Simulation summary

compound; symmetry; system; method; C-site substitutional solution enthalpy of Pd [eV]; ΔH_sol(Pd on C site) at saturation [eV]; Pd_C defect relaxation volume ΔV_rel [Å³]
CN₃Ti₄; Pm3̄m, No. 221; dilute Pd solute; r²SCAN; 3.44; 4.01; 13.5